Simulation summary

At the r²SCAN level, Ta (#221) (spin-restricted) shows an energy of formation of 0.06 eV/atom.
At the r²SCAN level, Na4Sc3InSi8O24 (#3) shows an energy of formation of -3.03 eV/atom.